According to RPBE at r2SCAN's lattice, a pair made of Si incorporated on the Ga sublattice and N incorporated on the P sublattice (Si(Ga)–N(P)) in cubic gallium monophosphide (charge 0, C3v symmetry, local vibrational mode: the highest of 2, shared by the defect's N and Si) has a harmonic mode frequency ω (64-site supercell, Brillouin zone sampled at one point) of 559 cm⁻¹. At the hybrid DFT (HSE06) level, a pair made of a substitutional S impurity and a substitutional Pt impurity (S(Si)–Pt(Si)) in diamond cubic elemental silicon (charge 0, spin 1, about C3v symmetry, nucleus: Si with 4 Si at 2.36 Å, 5.94 Å from the atom with the most spin, mean of 6 alike) (remark: the ground state is unsure; sensitive to the k-mesh; rough, as it's sensitive to the k-mesh; the isotropic part lacks core polarization) shows an isotropic part of the ²⁹Si hyperfine tensor of -18.5 MHz and an anisotropic ²⁹Si hyperfine constant b (A∥ = a + 2b) of -2.16 MHz. According to HSE06 on r2SCAN geometries, an O atom (bonded to 3 In and 1 Ga; 3.09 Å from the defect) at an O vacancy with two H 3.5 and 4.1 Å away (charge 0; as two H on metals; the missing O was bonded to 1 In and 2 Ga; the metals nearest to the vacant site are Ga at 2.0 Å, In at 2.0 Å, Ga at 2.3 Å, In at 3.0 Å and In at 3.5 Å) in a-In-Ga-O (cation ratio In:Ga = 1:2) (remark: such values missed their lab check; a learned potential made the glass) has a nuclear quadrupole coupling constant C_Q of ¹⁷O of 3.42 MHz. According to ωB97M-V//r2SCAN+rVV10, O3 on the α-cristobalite SiO2(101) facet with 4.9 OCH3 moieties per nm² (molecularly adsorbed at 0.61 per nm²) (remark: not checked against measurements; at best metastable, as a reacted form is lower in r2SCAN+rVV10) has an adsorbate binding energy E_b (more negative = stronger binding) of -0.17 eV. At the PBEsol ΔSCF on HSE06 geometries level, an O atom (bonded to 3 Hf at 2.14 to 2.24 Å and 1 In at 2.29 Å; 0.5 Å into the amorphous HfO2 from the interface) in a stack of a-HfO2 on a-In3GaZn2O8 (remark: atoms' shifts narrowly missed their lab check; one small model of the interface) shows a ΔE_B(O 1s) referenced to the average line position inside the a-HfO2 layer of 0.47 eV, an initial-state shift ΔE_B of the O 1s level relative to its mean in the interior of the amorphous HfO2 of 0.59 eV and a core-hole screening contribution to the O 1s shift with respect to the average line in the interior of the amorphous HfO2 of -0.12 eV. According to RPBE//rev-vdW-DF2, N(CH3)2-precovered (3.7 nm⁻²), Si-terminated Mo3Si(110) with adsorbed SiH3 (surface cell area 1.35 nm²) (remark: the same calculation in rev-vdW-DF2 missed its lab check on clean surfaces; the layer rearranges into a higher form than its reference, and a lower one may exist; the search may have missed a lower arrangement of the layer) has a formation energy referenced to gas-phase SiH4 and H2 of 0.22 eV and an adsorption energy relative to that on the clean surface (positive = destabilized) of 0.90 eV. At the DFT (PBEsol) level, the Co impurity on the (111) surface of Rh (elemental rhodium) (Fm-3m) (unreconstructed stepped (332) surface, 12.3 Å wide terraces, close-packed B steps with triangular microfacets, decorated with one Co adatom every 8.0 Å along the edge) (remark: converged only to about 0.04 eV) shows a ΔΦ relative to the clean surface of 0.02 eV. At the r2SCAN+rVV10//rev-vdW-DF2 level, H2 on Al-terminated Al3Ta(110) with 21.5 H atoms per nm² preadsorbed (surface cell area 1.4 nm²) (remark: the same calculation in rev-vdW-DF2 missed its lab check on clean surfaces; the layer is metastable) shows an adsorption energy ΔE_ads (exothermic negative) of -0.07 eV and an adsorption energy relative to that on the clean surface (positive = destabilized) of -0.02 eV. At the LAK on r2SCAN geometries level, an O atom (bonded to 1 In and 3 Zn; 2.63 Å from the defect) at interstitial H (charge -1; as H on metal; nearest metals In at 1.8 Å, In at 2.0 Å, Zn at 2.5 Å, Zn at 2.7 Å and In at 2.9 Å) in amorphous InGaZnO_x (In/Ga/Zn molar ratio 5/1/3) (remark: such values missed their lab check; a learned potential made the glass; usually not the lowest form at this charge) shows a nuclear quadrupole coupling constant C_Q of ¹⁷O of 2.58 MHz. At the harmonic transition-state theory on optB88-vdW//rev-vdW-DF2 level, the reaction N2H4* → NH2NH* + H* on Ru(10-15) precovered with 0.6 p-cymene per nm² (1.69 nm² cell, cymene: p-cymene) (remark: the same calculation in rev-vdW-DF2 missed its lab check on clean surfaces' barriers; the search may have missed a lower arrangement of the layer) shows a log₁₀ of the forward rate constant k_f (s⁻¹) at 200 °C of 8.3, a log₁₀ of the forward rate constant k_f (s⁻¹) at 300 °C of 9.1, a log₁₀ of the forward rate constant k_f (s⁻¹) at 400 °C of 9.8 and a log10 of the reverse rate coefficient in s⁻¹ per surface site at 300 °C, for unit coverages of the reacting species of 5.0. At the HSE06 ΔSCF on r2SCAN+rVV10 geometries level, a C atom (in a molecule with no bond to the surface; bonded to H and 2 C; one of 4 alike) of intact adsorbed benzotriazole on hydroxylated α-Al2O3 (0001) facet with bridge-bonded OH at a surface concentration of 15.3/nm² (surface coverage 0.73 nm⁻²) (remark: its lab check passed, but had no case like this) shows a C 1s core-level binding energy (CLBE, from the surface's pre-adsorption vacuum level, aligned to one measured peak) of 289.58 eV. According to hybrid DFT (HSE06), Pd in an interstitial position (Pd(i)) in α-gallium sesquioxide (remark: a lower state may be missing; less sure for a partly filled d or f shell; the host's gap may be too narrow; this method missed its lab check) has an E(3+/2+) - E_VBM of 1.96 eV, an E_CBM - E(3+/2+) of 2.68 eV, an E(2+/+) - E_VBM of 3.31 eV, an E_CBM - E(2+/+) of 1.33 eV, an E(+/0) - E_VBM of 3.67 eV and an E_CBM - E(+/0) of 0.97 eV.